First-principles data

- MnAl2Sn (P-1): r2SCAN largest atomic magnetic moment 3.34 μ_B, saturation magnetic polarisation Js 0.00 T, unsigned degree of spin polarisation at EF 0.00 %, FM stabilisation energy against the most favourable competing order -85 meV per magnetic atom